Computed values

At the DFT-r2SCAN level, Ir₃Ni (Pmmm) shows an electrons per atom (filled shells, Ni 3d) of 8.8, a band centre from the Fermi level (filled shells, Ni 3d) of -2.04 eV, an electrons per atom (filled shells, Ir 5d) of 7.9 and a band centre from the Fermi level (filled shells, Ir 5d) of -3.93 eV.
According to DFT-r2SCAN, ordered V₃Ga₀.₂₅Al₀.₇₅ (Pmmm) has a mean Bader charge (V) of 0.21 e, a mean Bader charge (Ga) of -1.23 e and a mean Bader charge (Al) of -0.45 e.